Simulation summary

[HSE06+D3(BJ)] monoclinic C8H10P2 (P21/c, monoclinic), at 1 GPa: calculated VBM–CBM gap = 4.3 eV
[r²SCAN+rVV10] trigonal Sn5S6Te4 (P3m1, trigonal): calculated VBM–CBM gap = 0.0 eV
[r²SCAN0] trigonal CsGeO6Cl (P312, trigonal), +0.8% uniaxial strain along [11-20]: calculated VBM–CBM gap = 5.2 eV
[HSE06] orthorhombic TiO2 (titanium dioxide) (Ama2, orthorhombic), on the lattice of GeO2: calculated VBM–CBM gap = 5.7 eV; vs experiment: unstrained TiO2 (anatase, I41/amd): band gap = 3.2 eV
[HSE06] triclinic PbCd3Se2S2 (P1, triclinic), P1 order with 50% unlike pairs: calculated VBM–CBM gap = 2.0 eV
[LMBJ] tetragonal CuCdHgGaSe4 (I-4, tetragonal): calculated VBM–CBM gap = 0.7 eV
[HSE06] cubic Ti-Fe-Ir-Zn compound TiFeIrZn (F-43m, cubic), spins up-up-down-down: calculated VBM–CBM gap = 0.0 eV
[PBEsol] MgSi2O5 (Cmcm), on the lattice of MgTi2O5: calculated VBM–CBM gap = 2.8 eV